Computed values

The reaction AlEt3 → AlC4H9* + C2H5* + H* (in which further bonds part too; AlEt3 = triethylaluminium) on bare Ru(0001) surface (1.01 nm² cell) was studied in rev-vdW-DF2//r²SCAN+rVV10 (remark: not checked against measurements), where its reaction energy (from the separated reactants to the adsorbed products) equals -3.17 eV.